Crystal & Space group & System & Method & Minimum Cl-Ti distance [angstrom] & Minimum Cl-Si distance [angstrom] & Cl offset from the closest perfect-lattice Si position (a vacancy) [angstrom] \\
\hline
titanium silicide TiSi$_{2}$ & Fddd, orthorhombic & Cl$_{\mathrm{i}}$ center, most stable site, Cl takes a site of Si and pushes that atom out, Cl next to 5 Ti and 10 Si, host Si displaced off the lattice sites & r²SCAN & 2.55 & 2.78 & 0.11 \\